Task: estimate the SG4 result for Zr4GeSi (space group I422).
Answer: density of states within about 0.4 eV of the Fermi level 0.585 states/eV per atom

Task: estimate the r²SCAN+rVV10 result for ordered Sn₁.₂₅Si₀.₇₅Pb (space group P3m1) (constrained to the Sn₅Ge₄Si₃ lattice).
Answer: density of states within about 0.4 eV of the Fermi level 0.171 states/eV per atom